First-principles data

AuAg3In8(1 1 1) surface (space group Pm-3m), 11.4 Å film | optB88-vdW (remark: doubtful: it includes the strain energy of another functional's geometry) | γ_surf: 0.6 J m⁻²
La2Ni4AgP3 (space group P-4m2), neutral Ni self-interstitial (Ni_i), 30-atom cell | r2SCAN+rVV10 | density of electronic states g(E) within roughly 0.4 eV on either side of the Fermi level: 0.498 states/eV per atom
MnCo2Ge (space group Fm-3m), Cu-on-Mn substitution (Cu_Mn), 1 in 8 | r²SCAN | density of electronic states g(E) within roughly 0.4 eV on either side of the Fermi level: 0.388 states/eV per atom | total magnetic moment per cell: 40 Bohr magnetons | maximum local spin moment: 3.342 Bohr magnetons
CsTl2NbTe4 (space group I-42m), (001) surface, 18.0 Å film | r²SCAN | E_vac − E_CBM: 3.6 eV
Rh6Al2B (space group Fm-3m), Cd substituting for Al, 1 in 8 | OFR2 (remark: doubtful: it includes the strain energy of another functional's geometry) | substitutional energy: 1.8 eV
InAl5As5Sb (space group Pm), S substituting for As (site 2 of 5), 1 in 20 | HSE06 | calculated widest DOS gap near the Fermi level E_F: 1.416 eV | calculated energy of the lowest unoccupied state relative to the highest occupied state: 0.000 eV
RbGeO6I (space group P312), neutral interstitial Ar (Ar_i), 27-atom cell | HSE06 | calculated widest DOS gap near the Fermi level E_F: 4.731 eV | calculated energy of the lowest unoccupied state relative to the highest occupied state: 4.731 eV
pentamolybdenum trisilicide (space group C2/c), Fe-on-Si substitution (Fe_Si) (next to 8 Mo and 2 Si), 1 in 12 | PBEsol | substitutional energy: 1.0 eV
perovskite SrHfS3 (space group Pnma), (100) surface, 7.0 Å film | r²SCAN | calculated energy band gap: 2.4 eV
YAgSe2(1 0 0) surface (space group P-42_1m), 16.6 Å film | HSE06 | calculated energy band gap: 2.1 eV
LaRhSi(0 0 1) surface (space group P2_13), 12.7 Å film | HSE12s+SOC (remark: doubtful: it includes the strain energy of another functional's geometry) | γ_surf: 1.4 J m⁻²
Na3NbSe4 (space group I-43m) | PBEsol | calculated widest DOS gap near the Fermi level E_F: 1.203 eV | calculated energy of the lowest unoccupied state relative to the highest occupied state: 1.203 eV
Hf2RuSi2 (space group P4/mbm) | HSE06 (remark: doubtful: it includes the strain energy of another functional's geometry) | formation energy from the elements: -1.0 eV atom⁻¹
CaMgZn2Al (space group I-4m2), neutral Mg self-interstitial (Mg_i), 25-atom cell | vdW-DF2 | density of electronic states g(E) within roughly 0.4 eV on either side of the Fermi level: 0.442 states/eV per atom
InGaS2(0 1 0) surface (space group P2_1/m), 7.3 Å film | HISS | calculated energy band gap: 2.6 eV
La2RuAgC (space group P4/mmm), Cd-on-Ag substitution (Cd_Ag), 1 in 6 | PBEsol | density of electronic states g(E) within roughly 0.4 eV on either side of the Fermi level: 0.538 states/eV per atom
hexagonal potassium bismuthide (space group P6_3/mmc), Te-on-Bi substitution (Te_Bi), 1 in 6 | HSE06 (remark: doubtful) | total magnetic moment per cell: 0.999 Bohr magnetons
InRhBr6 (space group C2), 2D form, 1 layer | r2SCAN+D3(BJ) | IP: 6.9 eV
FeCoNi(1 1 0) surface (space group P4/mmm), 5.2 Å film | PBEsol | total magnetic moment per atom: 1.8 Bohr magnetons per atom
Yb5Si3 (space group P6_3/mcm) | HSE06 | density of electronic states g(E) within roughly 0.4 eV on either side of the Fermi level: 0.907 states/eV per atom
Y4As3Te (space group Pmmm) | HSE06 | density of electronic states g(E) within roughly 0.4 eV on either side of the Fermi level: 0.212 states/eV per atom
Zr2Ti3Ge4 (space group P21/c), (010) surface, 3.4 Å film | r²SCAN | density of electronic states g(E) within roughly 0.2 eV on either side of the Fermi level: 1.049 states/eV per atom
In2Al5P2As5 (space group Cm), neutral As vacancy (site 4 of 5), 42-atom cell | r²SCAN (remark: doubtful: the moment doesn't fit the electron count, so bands are partly filled on this k-mesh) | total magnetic moment per cell: 0.500 Bohr magnetons | maximum local spin moment: 0.065 Bohr magnetons
In2Sn5 (space group Immm), (100) surface, 5.0 Å film | PBEsol | electron work function: 4.1 eV
BaSbAs(0 1 0) surface (space group P2_1/m), 10.7 Å film | r²SCAN | electron work function: 3.3 eV
V2WB6 (space group P6/mmm) | MACE-MPA-0 (machine-learned potential) | C44: 228.1 GPa | Poisson's ratio (Hill): 0.206 | v_L (polycrystal): 8.877 km s⁻¹ | v_t (polycrystal): 5.399 km s⁻¹ | θ_D from the mean sound velocity: 883.5 K
L12 PuPd3(1 1 1) surface, 4.7 Å film | PBEsol | γ_surf: 1.6 J m⁻²
Ca2MgRh4As3 (space group P-4m2), Bi-on-As substitution (Bi_As) (4-fold site), 1 in 12 | HSE06 | density of electronic states g(E) within roughly 0.4 eV on either side of the Fermi level: 0.332 states/eV per atom
Nb2MnSi2(1 0 0) surface (space group P4/mbm), 9.5 Å film | PBEsol (remark: not the ground state; doubtful) | total magnetic moment per atom: 0.4 Bohr magnetons per atom
InGa3Al3Sb7 (space group P1), neutral Ga vacancy (site 2 of 3), 28-atom cell | HSE06 | calculated widest DOS gap near the Fermi level E_F: 0.624 eV | calculated energy of the lowest unoccupied state relative to the highest occupied state: 0.000 eV
Hf3TiP4, (11-20) film, about 7 Å thick, with As for the outermost P | PBEsol+DMFT | largest persistent d-electron local moment in the paramagnet: 0.268 Bohr magnetons | maximum equal-time d-shell moment: 1.622 Bohr magnetons | quasiparticle mass enhancement: 1.100
Hf2V2C3N (space group C2/m) | optB86b-vdW | density of electronic states g(E) within roughly 0.4 eV on either side of the Fermi level: 0.381 states/eV per atom